formula	symmetry	system	theory	remark	result
RbAgRh2S4	P-3m1	-	HSE06	-	magnetic moment 0.00 μB/atom
trigonal LiCaTeI	No. 164	-	r²SCAN+rVV10	-	volume 31.7 Å³/atom
tetragonal TiNbN2	No. 129	-	r2SCAN	-	bulk modulus 309 GPa
Na23Sb7S32	C2	element: Na, temperature: 600, vacancies: 2	PET-MAD corrected by r²SCAN, by classical dynamics	-	log10 of Na's tracer diffusion coefficient (or its upper limit) at 600 K with 2% of its sites empty, in dynamics under a potential corrected by DFT -5.10 cm²/s; log ionic conductivity of Na (or its upper limit) at 600 K with 2% of its sites empty 0.04 log₁₀ of S/cm; activation energy of Na's diffusion with 2% of its sites empty, in dynamics under a potential corrected by DFT 0.17 eV
orthorhombic AgAl2PSeS	No. 36	-	HSE06	-	magnetic moment 0.00 μB/atom
monoclinic Fe3Co2As4	No. 8	-	r2SCAN	-	volume 14.8 Å³/atom
tetragonal BaAgCuGeS4	No. 82	-	r²SCAN+rVV10	-	magnetic moment 0.00 μB/atom
monoclinic CsAsS3	No. 12	-	r²SCAN+rVV10, at 300 K with vibrations	-	volume at 300 K with vibrations by r2SCAN 31.81 Å³ per atom
rhombohedral Cs5Y4O8	No. 166	-	r²SCAN+rVV10	the magnetic order is undecided	largest atomic moment 0.10 μB; magnetisation 0.01 T; size of the spin polarisation at Fermi level 13 %
rhombohedral Ni2SiTe	No. 160	-	r2SCAN	-	density 6.95 g/cm³; energy above competing phases 96 meV/atom; cohesive energy 4.37 eV/atom; states at Fermi level 0.46 per eV per atom
MgZn5O6	Cm	-	HSE06	-	formation energy -1.73 eV/atom
Cs2Cd3S4	Pnma	-	r²SCAN+rVV10	-	magnetic moment 0.00 μB/atom
trigonal Hf20TlC16Sb8	No. 164	-	r²SCAN+rVV10	-	volume 17.4 Å³/atom
monoclinic LiTl2In3F12	No. 14	-	r²SCAN+rVV10	-	magnetic moment 0.00 μB/atom
cubic NiO2	No. 227	-	r²SCAN+U	-	density 5.02 g/cm³; energy above competing phases 150 meV/atom
KNaBiS2	Pc	-	HSE06	-	calculated band gap 2.24 eV